Calculated properties

Calculations on SnZrBa2O6 (Fm-3m) with PBE yield an E_form of -2.80 eV atom⁻¹.